Simulation summary

Crystal; System; Theory; Remark; Harmonic wavenumber [cm-1]
OH-terminated α-cristobalite SiO2(101) with 4.9 single Si-OH groups per nm²; band of the O-H stretch of hydrogen-bonded OH bonded to Si (one mode per cell) at the reacting site after the step Zr-O-H* + HfCl4 → Zr-O-HfCl3* + HCl (earlier: ZrCl4 binds at O-H and loses Cl as HCl, then H2O replaces the grafted group's Cl with OH, releasing HCl (three times)), 1.6 nm² surface cell; DFT (PBEsol); "such values missed their lab check in r2SCAN+rVV10; the product may have lower forms"; 3300